DFT results

Cu2I4BrCl in Pm
functional: HSE06
remark: doubtful: it includes the strain energy of another functional's geometry
mixing energy relative to CuI2Br and CuI2Cl in the P21/m structure: 2.050 meV/atom